DFT results

We ran G0W0@r2SCAN (with r2SCAN's spin-orbit coupling added) on rhombohedral CaCdTi2O6 in R3 and found that its theoretical Eg^dir (G0W0+SOC) is 5.50 eV and its smallest vertical gap minus band gap by single-shot GW including spin-orbit effects is 0.17 eV.

When monoclinic barium dititanate in C2 is calculated with G0W0@r2SCAN (with r2SCAN's spin-orbit coupling added), the theoretical Eg^dir (G0W0+SOC) is 4.66 eV and the smallest vertical gap minus band gap by single-shot GW including spin-orbit effects is 0.56 eV.

When monoclinic BaIn2P2 in P2_1/m is calculated with G0W0@r2SCAN (with r2SCAN's spin-orbit coupling added), the theoretical Eg^dir (G0W0+SOC) is 1.02 eV and the smallest vertical gap minus band gap by single-shot GW including spin-orbit effects is 0.00 eV.

We ran G0W0@r2SCAN (with r2SCAN's spin-orbit coupling added) on monoclinic Rb2Mg2S3 in C2/m and found that its theoretical Eg^dir (G0W0+SOC) is 4.42 eV and its smallest vertical gap minus band gap by single-shot GW including spin-orbit effects is 0.04 eV.

When Cd4TeSeS2 in I-42m is calculated with G0W0@r2SCAN (with r2SCAN's spin-orbit coupling added), the theoretical Eg^dir (G0W0+SOC) is 1.68 eV and the smallest vertical gap minus band gap by single-shot GW including spin-orbit effects is 0.00 eV.

We ran G0W0@r2SCAN (with r2SCAN's spin-orbit coupling added) on HgIn4P4S in R3m and found that its theoretical Eg^dir (G0W0+SOC) is 1.15 eV and its smallest vertical gap minus band gap by single-shot GW including spin-orbit effects is 0.00 eV.

We ran G0W0@r2SCAN (with r2SCAN's spin-orbit coupling added) on Mg2ZnSe2S in Cmc21 and found that its theoretical Eg^dir (G0W0+SOC) is 4.24 eV and its smallest vertical gap minus band gap by single-shot GW including spin-orbit effects is 0.00 eV.

We ran G0W0@r2SCAN (with r2SCAN's spin-orbit coupling added) on rhombohedral AgTaWO6 in R3 and found that its theoretical Eg^dir (G0W0+SOC) is 3.26 eV and its smallest vertical gap minus band gap by single-shot GW including spin-orbit effects is 0.13 eV.

We ran G0W0@r2SCAN (with r2SCAN's spin-orbit coupling added) on tetragonal ordered Cd0.75Zn0.25Te in I-42m and found that its theoretical Eg^dir (G0W0+SOC) is 1.75 eV and its smallest vertical gap minus band gap by single-shot GW including spin-orbit effects is 0.00 eV.

When monoclinic LuWN3 in C2/c is calculated with G0W0@r2SCAN (with r2SCAN's spin-orbit coupling added), the theoretical Eg^dir (G0W0+SOC) is 3.33 eV and the smallest vertical gap minus band gap by single-shot GW including spin-orbit effects is 0.14 eV.

We ran G0W0@r2SCAN (with r2SCAN's spin-orbit coupling added) on tetragonal Ga2GeTe in I-42d and found that its theoretical Eg^dir (G0W0+SOC) is 0.90 eV and its smallest vertical gap minus band gap by single-shot GW including spin-orbit effects is 0.00 eV.

When wurtzite cadmium sulfide in P6_3mc is calculated with G0W0@r2SCAN (with r2SCAN's spin-orbit coupling added), the theoretical Eg^dir (G0W0+SOC) is 2.47 eV and the smallest vertical gap minus band gap by single-shot GW including spin-orbit effects is 0.00 eV.

We ran G0W0@r2SCAN (with r2SCAN's spin-orbit coupling added) on tetragonal ordered Cd0.2Zn0.8Se in I-4m2 and found that its theoretical Eg^dir (G0W0+SOC) is 2.32 eV and its smallest vertical gap minus band gap by single-shot GW including spin-orbit effects is 0.00 eV.

When trigonal cadmium selenide in P3_221 is calculated with G0W0@r2SCAN (with r2SCAN's spin-orbit coupling added), the theoretical Eg^dir (G0W0+SOC) is 1.49 eV and the smallest vertical gap minus band gap by single-shot GW including spin-orbit effects is 0.18 eV.

We ran G0W0@r2SCAN (with r2SCAN's spin-orbit coupling added) on orthorhombic In3VO7 in Cmcm and found that its theoretical Eg^dir (G0W0+SOC) is 2.94 eV and its smallest vertical gap minus band gap by single-shot GW including spin-orbit effects is 0.20 eV.

When monoclinic HgZn2Se3 in Cc is calculated with G0W0@r2SCAN (with r2SCAN's spin-orbit coupling added), the theoretical Eg^dir (G0W0+SOC) is 1.45 eV and the smallest vertical gap minus band gap by single-shot GW including spin-orbit effects is 0.00 eV.